| Crystal | Symmetry | System | Theory | Result | measured |
|---|---|---|---|---|---|
| MnB2 | P6/mmm | +1.5% biaxial strain in the (0001) plane | PBEsol | net spin moment 0.00 μB/atom | unstrained MnB2 (AlB2 type, P6/mmm): saturation moment per atom 0.0833 μB (bulk magnetic measurements) |
| Li4NaF5 (lithium sodium fluoride) | I4/mmm | - | vdW-DF-cx | V/N 9.6 Å³ per atom | - |